Calculated properties

W₃Hf₃C₅ (space group Cm, no. 8), neutral W-on-Hf antisite defect (site 2 of 2), 33-atom host supercell, chemical potentials taken from the elemental phases
functional: PBE
remark: doubtful: it includes the strain energy of another functional's geometry
defect formation energy: 2.42 eV

Zr₂TiN₃ (space group P3̄m1, no. 164), neutral B interstitial, 24-atom host supercell, chemical potentials taken from the elemental phases
functional: optB88-vdW
remark: doubtful: it includes the strain energy of another functional's geometry
defect formation energy: 4.31 eV